Computed values

Within PBEsol, Na2La2Si3O10 in #139 (-1.6% (001) biaxial strain) is found to have a CBM effective mass of 1.23 m_e. hafnium zirconium titanium oxide (HfZr2TiO8) in #21 (uniaxially strained by -1.6% along [001]) was studied in PBEsol0, where its calculated direct gap Eg,dir equals 5.362 eV. Within MACE-MPA-0 (machine-learned potential), MnAl3O6 in R3 is found to have a cell volume per atom of 9.2 A^3/atom. Within r2SCAN, SnWS3Se in #156 (remark: doubtful: it includes the strain energy of another functional's geometry) is found to have a heat of formation of -0.39 eV per atom. Within PBEsol, VMnZn6 in P4/mmm (-2.4% biaxial strain in the (001) plane) (remark: doubtful) is found to have a DOS near EF (about ±0.2 eV) of 0.423 states/eV per atom, an electron spin polarization in an energy window around EF of 5.02 %, a largest single-site spin moment (m_max) of 2.253 Bohr magnetons, a strain energy per atom of 10.10 meV per atom and an average in-plane stress (tensile positive) of -5.001 GPa. Pb2SSe in #123 (uniaxially strained by -1% along [001]) was studied in PBEsol, where its cell volume per atom equals 26.9 A^3/atom. Within PBEsol, SnSi4Ge5 in #160 (-2.25% (0001) biaxial strain) is found to have a calculated energy gap of 0.00 eV. MgZnSSe in R3m was studied in PBEsol, where its calculated direct gap Eg,dir equals 1.085 eV.